compound  space group  method  volume per atom [Å³ per atom]
tetragonal CoAgCu₆  P4/mmm, No. 123  SevenNet-0 (machine-learned potential)  13
In3PAsSb  P3m1  PBE+D3  30